Calculated properties

low-density amorphous structure of InGaZnO$_4$ at 5.24 grams per cubic centimetre, Ga atom (neighbours O at 1.82, 1.84 and 1.87 Å; H at 1.61 Å; nearest metal Ga at 3.04 Å; 1.61 Å from the defect) at an O vacancy holding two H (charge 0; as two H on metals; the missing O was bonded to 2 In and 1 Ga; nearest metals Ga at 1.8 Å, In at 2.3 Å, In at 2.4 Å, Ga at 3.2 Å and Ga at 3.4 Å) | LAK on r2SCAN geometries (remark: such values missed their lab check; a learned potential made the glass) | gallium-71 quadrupolar coupling C_Q: 12.4 MHz | η$_Q$: 0.22